First-principles data

Within r²SCAN + one-dimensional multiphonon theory with HSE06 coupling, Se on N's site in beta-Si3N4 in P63/m (on the N site with 3 Si neighbours at a mean 1.74 Å, net spin 0 μB at charge +1 and 1 μB at charge 0, in a metastable form at charge 0) (remark: one charge is never the lowest (negative U); from an extrapolated curve; near or past the s-wave limit, so it only shows fast capture; such values missed their lab check badly, and real capture can be far faster) is found to have a direct multiphonon electron capture cross-section at 300 K, charge state +1 of 1.7e-12 cm².

Within HSE06 + one-dimensional multiphonon theory, a Mn_{Si} center in diamond cubic Si (net spin 4 μB at charge -1 and 5 μB at charge -2) (remark: such values missed their lab check badly, and real capture can be far faster) is found to have a direct multiphonon electron capture cross-section at 300 K, charge state -1 of 1.3e-17 cm², a direct multiphonon electron capture cross-section at 150 K, charge state -1 of 5.4e-18 cm², a direct multiphonon electron capture cross-section at 450 K, charge state -1 of 1.8e-17 cm², a Cn (300 K, direct multiphonon capture, defect charge q = -1 before capture) of 2.8e-10 cm³/s and an apparent activation energy for thermally activated electron capture, from σn(T) near 300 K, capture at charge -1 of 0.02 eV.

Within HISS + one-dimensional multiphonon theory with HSE06 coupling, a v_{Hf} center in monoclinic HfO2 in P2_1/c, No. 14 (net spin 1 μB at charge -1 and 0 μB at charge -2, in a metastable form at charge -2) (remark: one charge is never the lowest (negative U); one vibration describes it poorly; depends on where the coupling is taken; such values missed their lab check badly, and real capture can be far faster) is found to have a direct multiphonon electron capture cross-section at 300 K, charge state -1 of 1.2e-21 cm².

Cd on Si's site in 4H-SiC in P63mc (on the hexagonal site of Si, net spin 2 μB at charge 0 and 1 μB at charge -1) was studied in DD-r²SCAN + one-dimensional multiphonon theory with HSE06 coupling (remark: from an extrapolated curve; other routes probably dominate; such values missed their lab check badly, and real capture can be far faster), where its σp(T = 300 K) for direct multiphonon capture of a hole at a defect of charge -1 equals 4.6e-17 cm².

Sb on Ga's site in wurtzite GaN in P63mc (net spin 1 μB at charge +1 and 0 μB at charge 0) was studied in HSE06 + one-dimensional multiphonon theory (remark: one vibration describes it poorly; from an extrapolated curve; other routes probably dominate; such values missed their lab check badly, and real capture can be far faster), where its σp(T = 300 K) for direct multiphonon capture of a hole at a defect of charge 0 equals 2.9e-23 cm², its σp(T = 150 K) for direct multiphonon capture of a hole at a defect of charge 0 equals 6.6e-24 cm², its σp(T = 450 K) for direct multiphonon capture of a hole at a defect of charge 0 equals 1.3e-22 cm², its hole capture coefficient Cp at 300 K by direct multiphonon capture, initial charge state 0 equals 2.9e-16 cm³/s and its local Arrhenius activation energy of the cross-section for capturing a hole at charge 0, near 300 K equals 0.08 eV.

Within r²SCAN + one-dimensional multiphonon theory with HSE06 coupling, Mg on Zn's site next to a vacancy of O in InGaZnO4 in P2/m (with its cations ordered, on the O site with 3 In + 1 Zn neighbours at a mean 2.12 Å, net spin 0 μB at charge +2 and 1 μB at charge +1) (remark: one charge is never the lowest (negative U); the pair isn't bound at some charges; from an extrapolated curve; near or past the s-wave limit, so it only shows fast capture; such values missed their lab check badly, and real capture can be far faster) is found to have a direct multiphonon electron capture cross-section at 300 K, charge state +2 of 7.9e-14 cm².